We ran DD-PBE0 on HSE06 geometries on Ir on Ti's site in rutile TiO2 [P42/mnm] (charge 0, spin 1/2, about C2h symmetry, nucleus: Ir with 6 O at 1.96 to 2.02 Å, part of the defect and with the most spin) (remark: transition-metal guests' couplings missed their lab check; much of the isotropic part may be the PAW potential's error; the PAW potential made test molecules' isotropic parts too large; the orbital term is left out, and may be large; the isotropic part lacks core polarization) and found that its ¹⁹³Ir isotropic hyperfine parameter a is -67.2 MHz.